{"formula": "Nb-Pd-Hg compound Nb6PdHg", "sg": "Pm-3", "case": "wavelength: 633, thickness: 10", "xc": "r2SCAN meta-GGA", "mean absorption of a small sphere in water from 700 to 1350 nm [μm² per μm³]": 2.9, "mean ε2 of the transitions between bands from 800 to 2500 nm": 72.3}